hydroxylated alpha-phase Al₂O₃ (0001) with 15.3 × 10¹⁴ bridging OH groups per cm², C atom (bonded to 3 H and C; one of 2 alike) of intact adsorbed ZnEt2, surface coverage 0.73 nm⁻² by PBEsol ΔSCF on r²SCAN+rVV10 geometries (remark: not checked against measurements) → core-level C 1s binding-energy shift (relative to C bonded to 3 H and C in gaseous ZnEt2) -1.48 eV
aqueous conversion of [MoF3(OH)3]²⁻ (octahedral, triplet) to [MoOF3(OH)]²⁻ (trigonal bipyramidal, singlet), H₂O(l) used to balance the equation by LC-ωPBE-D3(BJ)/SMD//B3LYP-D4 with no outer waters (remark: not checked against measurements; a species may have a lower form) → standard Gibbs free energy change at 25 °C 60.2 kJ/mol
low-density amorphous InGaZnO₄ (5.24 g/cm³), O atom (neighbours Zn at 1.93 Å (which has 3 O), Zn at 1.94 Å (4 O), Zn at 2.01 Å (4 O), In at 2.26 Å (6 O); 3.41 Å from the defect) at an O vacancy holding one H (charge -1; as H on metal; the missing O was bonded to 2 Ga and 1 Zn; nearest metals Ga at 1.8 Å, Ga at 1.9 Å, Zn at 2.4 Å, Zn at 3.1 Å and Zn at 3.3 Å) by r2SCAN (remark: such values missed their lab check; a learned potential made the glass; metals trap two of the electrons, and in HSE06 such forms are almost never as stable as charge +1) → ¹⁷O quadrupolar coupling constant C_Q 1.72 MHz, η (EFG) 0.59
B33 HfNi, geometry optimized at the r²SCAN level, axis convention a < c < b by PBEsol + Boltzmann transport with a constant mean free path (remark: the same calculation in r2SCAN missed its lab check; a component's sign depends on the scattering that is assumed) → low-field ordinary Hall constant at 295 K for a field applied along the a direction (positive if hole-like) -0.541 ×10⁻¹⁰ m³/C, weak-field ordinary Hall coefficient at 295 K with the magnetic field along the b axis 0.566 ×10⁻¹⁰ m³/C, low-field ordinary Hall coeff. (295 K, B ∥ c, n-type negative) -1.20 ×10⁻¹⁰ m³/C, ordinary Hall coefficient R_0 in the weak-field limit at 295 K, averaged over directions (negative for electron-like carriers) -0.390 ×10⁻¹⁰ m³/C
gas-phase protolysis MoOCl4 + HN(CH3)2 → MoO(N(CH3)2)Cl3 + HCl by transition-state theory with Eckart tunneling on ωB97M-V//ωB97X-D3(BJ) (remark: this method missed its lab check on rates) → log10 of the per-collision reaction probability at 100 °C in the high-pressure limit -9.0, log10 of the per-collision reaction probability at 200 °C in the high-pressure limit -8.3, log10 of the per-collision reaction probability at 300 °C in the high-pressure limit -7.7, log10 of the per-collision reaction probability at 400 °C in the high-pressure limit -7.3
hafnon (hafnium silicate), Sb replacing Hf (Sb_Hf), charge +1, atom: Si with 4 O at 1.62 to 1.66 Å, 3.6 Å from the defect by PBEsol ΔSCF on r²SCAN geometries (remark: such values missed their lab check; the frozen core may make Si's shifts 10 to 20% too large) → Si 2p BE shift vs. pristine crystal 0.46 eV
surface reaction W(CO)₅_ads → W(CO)₄_ads + CO_ads over W(110) by rev-vdW-DF2 → W-C separation at the saddle point for the dissociating bond 3.41 Å, absolute value of the transition-state imaginary frequency, frozen slab 55 1/cm, net QTAIM charge on the adsorbate in the transition state -3.16 e, zero-point energy correction to the forward activation energy 0.00 eV
a single Ir adatom on Rh(110) by transition-state theory on r²SCAN+rVV10 with PBEsol's prefactor (remark: this method missed its lab check on barriers; functionals disagree on its spin; the slab's magnetism may be an artefact) → single-path hopping rate in the most favourable direction at 25 °C 0.12 s⁻¹, single-path hopping rate in the most favourable direction at 100 °C 49 s⁻¹, single-path hopping rate in the most favourable direction at 250 °C 48000 s⁻¹, single-path hopping rate in the most favourable direction at 400 °C 2.2e+06 s⁻¹